First-principles data

LAK on r2SCAN geometries run on amorphous InGaZnO4, O atom (bonded to 1 In, 1 Ga and 1 Zn; 2.93 Å from the defect) at interstitial H (charge -1; as a hydroxyl; nearest metals Zn at 2.6 Å, Zn at 2.7 Å, In at 2.7 Å, Ga at 3.1 Å and Ga at 3.3 Å) (remark: such values missed their lab check; a learned potential made the glass; metals trap two of the electrons, and in HSE06 such forms are almost never as stable as charge +1; includes a lasting rearrangement of the glass) finished: nuclear quadrupole coupling constant C_Q of ¹⁷O = 4.06 MHz